Simulation summary

## manganese zinc arsenide MnZn2As2 (P-3m1, #164)
r²SCAN results
crystal density: 5.99 g/cm^3
cohesive energy Ec: 2.63 eV per atom